Simulation summary

SrBaGe in F-43m, cubic by DFT (PBEsol) -> polycrystalline shear modulus in the Voigt-Reuss-Hill approximation 11.66 GPa, VRH Young's modulus 30.34 GPa, elastic stiffness coefficient c11 51.83 GPa, elastic stiffness coefficient c12 12.26 GPa, elastic stiffness coefficient c44 8.06 GPa, Poisson's ratio (Voigt–Reuss–Hill average) 0.301